DFT results

tetragonal ditantalum silicide (space group I4/mcm) was studied in PBE, where its volume equals 16 Å³ per atom.
Within PBE+D3(BJ), orthorhombic TiPBr (space group Pmmn) is found to have a volume of 21 Å³ per atom.
Within PBE, tetragonal CrTiN2 (space group P4/mmm) is found to have a volume of 9 Å³ per atom.
Within SevenNet-0 (machine-learned potential), monoclinic InAl3BP5 (space group Cm) is found to have a volume of 20 Å³ per atom.
Within r²SCAN, cubic Bi3Na (space group Pm-3m) is found to have a volume of 30 Å³ per atom.
monoclinic In3AgNa2S6 (space group C2/m) was studied in r²SCAN+D4, where its volume equals 20 Å³ per atom.
Within PBE, CdZn3Se4 (space group P-43m) is found to have a volume of 25 Å³ per atom.
Within r²SCAN+rVV10, YSc2Al3N6 (space group Cm) is found to have a volume of 11 Å³ per atom.